Calculated properties

Formula & Symmetry & Case & Theory & Result \\
\hline
Nb₂₁S₈ & I4/m & - & r²SCAN & net magnetic moment 0.00 μB per atom \\
alpha-AlO(OH) & - & - & diffusion Monte Carlo on cohesion (with LDA's fixed nodes) & cohesive energy by diffusion Monte Carlo 5.43 eV per atom \\
Th4Ni2C5 & P2/m & - & r²SCAN & volume 15.9 Å³ per atom \\
Hf2Zr6Pd3Ag & P4/mmm & - & r²SCAN & net magnetic moment 0.00 μB per atom \\
RuSn(2 0 1) slab & P2₁3 & - & r²SCAN & work function 4.49 eV \\
Y₃Rh₂Si₃ & Cmcm & - & r²SCAN & theoretical band gap 0.00 eV \\
Na₂CdCl₄ & Pbam & - & GW (G₀W₀@r²SCAN) & theoretical band gap 6.52 eV \\
TiPdGe & P6̄2m & - & r²SCAN & shear modulus 66 GPa; Young's modulus 174 GPa \\
LaIn2Br5 & Pnma & - & r²SCAN & density 4.82 g/cm³; energy above competing phases -7 meV/atom; cohesive energy 3.46 eV/atom \\
HfTi3N4 & Cmmm & - & r²SCAN & formation energy -1.91 eV per atom \\
Ca₂(O₂)F₂ & Cmce & - & r²SCAN & volume 12.4 Å³ per atom \\
Ba₂BiTaO₆ & C2/m & - & r²SCAN & shear modulus 46 GPa; Young's modulus 125 GPa \\
LiMo₂O₄ & Imma & - & r²SCAN+U & bulk modulus 91 GPa \\
Fe₃Co₇(3 1 0) slab & C2/m & - & r²SCAN & surface energy 2.69 J/m² \\
YTiB₄ & P6/mmm & - & r²SCAN & formation energy -0.84 eV per atom \\
Cd₂Ge₂As₃P(3 0 1̄) slab & C2 & - & r²SCAN & surface energy 0.62 J/m² \\
chalcopyrite NaPN₂ & - & - & HSE06 & theoretical least direct gap 6.31 eV; density 3.17 g/cm³; energy above competing phases -178 meV/atom \\
MgZn₂Te₃ & Cc & gap: HSE06, wavelength: 365, thickness: 500 & r²SCAN with independent particles and HSE06's gap, where absorption reaches 1 per μm & photon energy at which absorption reaches 1 per μm 2.52 eV \\
LaCo₄B & P6/mmm & - & r²SCAN & volume 13.0 Å³ per atom \\
CrOF & Pmn21 & - & r²SCAN+U+rVV10 & volume 10.4 Å³ per atom \\
CaCdGe & P6̄2m & - & r²SCAN & formation energy -0.58 eV per atom \\
Hf₃CuSi₃(2 0 1̄) slab & C2/m & - & r²SCAN & work function 4.50 eV \\
LiBeAs & P4/nmm & - & r²SCAN & bulk modulus 57 GPa \\
AgAu & R3̄m & - & r²SCAN & bulk modulus 129 GPa \\